First-principles data

crystal & functional & remark & shortest C-Ru distance (adsorbate C, surface Ru) [Å] & shortest H-Ru distance (adsorbate H, surface Ru) [Å] & longest carbon-hydrogen bond length in the adsorbate [Å] & maximum C-C bond length within the adsorbate [Å] \\
\hline
CH3CH2CH adsorbed on Ru(10-11) & rev-vdW-DF2 & some starts fell apart, so it may be short-lived & 2.06 & 1.76 & 1.25 & 1.53 \\